First-principles data

With r2SCAN+U, we obtain for CuFeGa4O8 (P-1, no. 2) a volume per atom of 10.5 A^3/atom.
Calculations on Ti4Cu9Zn3 (Pm-3m, no. 221) with r2SCAN yield a volume per atom of 12.9 A^3/atom.
With r2SCAN+U, we obtain for RbTlFeCrVO5(PO4) (C2/m, no. 12) a volume per atom of 14.5 A^3/atom.
Calculations on Ba2SrGe2 (Pm, no. 6) with r2SCAN yield a volume per atom of 35.1 A^3/atom.